triclinic Ag₂TaV₂S₆ (space group P1̄, #2) by DFT (r2SCAN) => hole mass (at 14° from [1−10]) 1.3 m_e, hole mass (at 5° from c) 1.8 m_e, hole mass (at 15° from [110]) 2.9 m_e
monoclinic NpHCl₅ (space group C2/c, #15) by r2SCAN+rVV10 => hole mass (at 13° from the normal to the ab plane) 2.5 m_e, hole mass (at 13° from a) 4.1 m_e
CsRbGeS3 (space group C2/m) by r2SCAN+rVV10 => hole mass (along b) 2.9 m_e, hole mass (at 5° from the normal to the bc plane) 4.6 m_e, hole mass (at 5° from c) 4.8 m_e
Na3CrCl6 (space group P-31c) by r2SCAN+U => hole mass (in the ab plane) 11 m_e, hole mass (along c) 16 m_e
C13H32Br2N2O2 (space group P1) by r2SCAN+rVV10 => hole mass (at 9° from b) 8.2 m_e
tetragonal RuIn₃ (space group P4₂/mnm, #136) by DFT (r2SCAN) => hole mass (in the ab plane) 0.55 m_e, hole mass (along c) 0.29 m_e
rhombohedral KTlB₂Cl₈ (space group R3̄, #148) by r2SCAN+rVV10 => hole mass (in the ab plane) 8.4 m_e, hole mass (along c) 4.9 m_e
tetragonal La₄Cu₄O₄Se₃S (space group P4mm, #99) by DFT (r2SCAN) => hole mass (in the ab plane) 0.69 m_e, hole mass (along c) 3.6 m_e
orthorhombic Rb₃Mg₂Br₇ (space group Cmmm, #65) by r2SCAN+rVV10 => hole mass (along a) 1.4 m_e, hole mass (along b) 1.7 m_e, hole mass (along c) 18 m_e
NiGaAlO4 (space group Imma) by r2SCAN+U => hole mass (along a) 0.88 m_e, hole mass (along b) 7.4 m_e
orthorhombic Sr₂InSbSe₅ (space group Cmc2₁, #36) by r2SCAN+rVV10 => hole mass (along a) 0.34 m_e, hole mass (along c) 0.45 m_e, hole mass (along b) 1.7 m_e
rhombohedral KBa₃BiO₆ (space group R3̄c, #167) by DFT (r2SCAN) => hole mass (in the ab plane) 4.6 m_e, hole mass (along c) 4.9 m_e